Computed values

gas-phase ion-pair formation e⁻ + Hf(OMe)4(NCMe) → Hf(OMe)4⁻ + MeCN⁺ + e⁻, NCMe: acetonitrile | B2GP-PLYP-D3(BJ)//ωB97X-D3(BJ) (remark: not checked against measurements) | thermochemical threshold energy at 0 K: 13.21 eV